First-principles data

| Compound | Symmetry | Theory | Result |
|---|---|---|---|
| AuCl2K | R-3m | r2SCAN+rVV10 | mh* (ab plane) 2.0 mₑ; hole mass parallel to the c-axis 1.7 mₑ |
| C17H17NO4Zn | C2 | r2SCAN+rVV10 | hole effective mass along the b axis 2.7 mₑ; hole mass parallel to the c-axis 2.9 mₑ |
| K3ScMo3O12 | Pca21 | r2SCAN meta-GGA | hole mass parallel to the c-axis 15 mₑ; hole effective mass along the b axis 17 mₑ; a-axis hole mass mh,a 43 mₑ |
| C3H9NO3S | P2_12_12_1 | r2SCAN+rVV10 | hole mass parallel to the c-axis 2.7 mₑ |
| copper(II) tantalate | Immm | r2SCAN meta-GGA | a-axis hole mass mh,a 1.2 mₑ; hole effective mass along the b axis 3.8 mₑ; hole mass parallel to the c-axis 12 mₑ |
| Br6In3Na2Rb | C2/m | r2SCAN+rVV10 | hole effective mass at 13° from [10−1] 2.3 mₑ; hole effective mass along the b axis 2.9 mₑ; hole effective mass at 28° from [101] 5.4 mₑ |
| Br6CdTe | C2/m | r2SCAN+rVV10 | mh* (11° from a) 0.71 mₑ; effective mass of holes at 11° to the ab-plane normal 1.0 mₑ; hole effective mass along the b axis 2.2 mₑ |
| C8H28Cu2N12O6S6 | P-1 | r2SCAN+rVV10 | a-axis hole mass mh,a 23 mₑ |
| Ba4AlSbO8 | Cmmm | r2SCAN meta-GGA | a-axis hole mass mh,a 1.0 mₑ; hole mass parallel to the c-axis 1.7 mₑ; hole effective mass along the b axis 8.6 mₑ |
| Br8Cs4K3Rb | R-3m | r2SCAN+rVV10 | mh* (ab plane) 3.6 mₑ; hole mass parallel to the c-axis 3.8 mₑ |
| KO8V4 | C2/m | r2SCAN+U | hole effective mass along the b axis 2.8 mₑ; effective mass of holes at 14° to the ab-plane normal 7.0 mₑ; mh* (14° from a) 44 mₑ |
| Mn3O6V | Cmc2_1 | r2SCAN+U | hole effective mass along the b axis 2.3 mₑ; a-axis hole mass mh,a 3.8 mₑ; hole mass parallel to the c-axis 14 mₑ |
| C13H11NO | P-1 | r2SCAN+rVV10 | effective mass of holes at 5° to the bc-plane normal 4.6 mₑ; effective mass of holes at 14° to the ab-plane normal 9.8 mₑ |
| GeLi2Te4Tl2 | Fmm2 | r2SCAN+rVV10 | hole effective mass along the b axis 0.24 mₑ; a-axis hole mass mh,a 0.79 mₑ; hole mass parallel to the c-axis 2.3 mₑ |
| Ca3O14Si4V2 | C2/c | r2SCAN+U | effective mass of holes at 2° to the ab-plane normal 46 mₑ |
| RhPTe | Pbca | r2SCAN meta-GGA | hole effective mass along the b axis 0.28 mₑ; hole mass parallel to the c-axis 0.67 mₑ; a-axis hole mass mh,a 0.89 mₑ |
| Ba3SrO4 | Cmmm | r2SCAN meta-GGA | a-axis hole mass mh,a 0.72 mₑ; hole mass parallel to the c-axis 0.74 mₑ; hole effective mass along the b axis 8.2 mₑ |
| Cl8NaScSn2 | P2/m | r2SCAN+rVV10 | effective mass of holes at 15° to the ab-plane normal 0.63 mₑ; mh* (15° from a) 2.4 mₑ; hole effective mass along the b axis 3.8 mₑ |
| Cl6Cs2Cu2Sr | C2/m | r2SCAN+rVV10 | hole effective mass along the b axis 3.2 mₑ; mh* (15° from a) 13 mₑ; effective mass of holes at 15° to the ab-plane normal 35 mₑ |
| Pt3Rb2Se4 | Fmmm | r2SCAN+rVV10 | hole mass parallel to the c-axis 0.55 mₑ; hole effective mass along the b axis 0.60 mₑ; a-axis hole mass mh,a 1.7 mₑ |
| TmSeF | Pnma | r2SCAN meta-GGA | hole effective mass along the b axis 0.35 mₑ; a-axis hole mass mh,a 1.1 mₑ; hole mass parallel to the c-axis 2.9 mₑ |
| KN6Rb | I422 | r2SCAN meta-GGA | mh* (ab plane) 1.6 mₑ; hole mass parallel to the c-axis 16 mₑ |
| F2O3Sr4 | C2/m | r2SCAN meta-GGA | hole effective mass along the b axis 2.2 mₑ; a-axis hole mass mh,a 3.9 mₑ |
| MgSe2O6F2 | P-3 | r2SCAN+rVV10 | mh* (ab plane) 6.1 mₑ; hole mass parallel to the c-axis 41 mₑ |
| BaO2Pt | Cmcm | r2SCAN meta-GGA | hole mass parallel to the c-axis 0.28 mₑ |
| C16H14CdN4O2Se2 | P21/c | r2SCAN+rVV10 | mh* (4° from a) 4.4 mₑ; effective mass of holes at 4° to the ab-plane normal 14 mₑ; hole effective mass along the b axis 19 mₑ |
| Bi2Pb4S7 | R-3m | r2SCAN+rVV10 | mh* (ab plane) 0.55 mₑ; hole mass parallel to the c-axis 22 mₑ |
| Np2Rb3S6Y | C2/m | r2SCAN+rVV10 | a-axis hole mass mh,a 0.94 mₑ; hole effective mass along the b axis 0.96 mₑ; out-of-plane hole effective mass (⊥ ab) 15 mₑ |
| C12H12O4 | C2/m | r2SCAN+rVV10 | hole effective mass at 22° from [101] 6.1 mₑ; hole effective mass at 21° from [10−1] 8.5 mₑ; hole effective mass along the b axis 34 mₑ |
| Cs2Li2Se4Th | C2/m | r2SCAN+rVV10 | mh* (2° from a) 0.91 mₑ; hole effective mass along the b axis 1.9 mₑ; effective mass of holes at 2° to the ab-plane normal 2.3 mₑ |
| C6H4N2O2S | P2_1/c | r2SCAN+rVV10 | hole effective mass at 15° from [10−1] 4.4 mₑ; hole effective mass at 2° from [101] 5.3 mₑ; hole effective mass along the b axis 8.2 mₑ |
| RbNaIn2Br8 | I-4m2 | r2SCAN+rVV10 | mh* (ab plane) 9.0 mₑ; hole mass parallel to the c-axis 2.7 mₑ |